Computed values

Q: What does PBE+D3(BJ) give for the (001) rutile tin dioxide surface in P42/mnm (film thickness 4.8 Å)?
A: The E_vac − E_VBM is 6.16 eV.
Measurements on SnO2 (P42/mnm) find an ionisation energy of 7.9 eV (valence band maximum relative to vacuum).

Task: estimate the PBE result for the (010) HfMoP2 surface in Imm2 (film thickness 8.6 Å).
Answer: average nearest-neighbour interatomic distance 2.478 Å, vertical distance between the film's topmost and bottommost nuclei 7.035 Å and shortest interatomic contact 2.410 Å

Q: What does PBE0@PBE give for a 2D sheet of HfSe6Zr2 in P-31m (1-layer)?
A: The calculated minimum direct band gap is 2.872 eV.

Q: What does PBEsol give for the (110) GeMoSi3W surface in P4mm (film thickness 6.8 Å)?
A: The density of electronic states g(E) within roughly 0.2 eV on either side of the Fermi level is 0.647 states/eV per atom.

Task: estimate the PET-MAD-S 1.6 (machine-learned potential) result for CsF4Rb3 in Pm-3m.
Answer: formation energy per atom -2.88 eV/atom

Task: estimate the PBEsol result for N2TiZr in P4/mmm.
Answer: formation energy per atom -1.88 eV/atom

Q: What does LDA give for a 2D sheet of niobium oxide diiodide (NbOI2) in C2 (1-layer) (remark: doubtful)?
A: The energy of cleavage is 0.23 J/m2.

Task: estimate the MACE-MPA-0 (machine-learned potential) result for BeMnV in Ama2.
Answer: lowest optical-branch frequency at the BZ center (negative for an imaginary mode) 77.67 cm⁻¹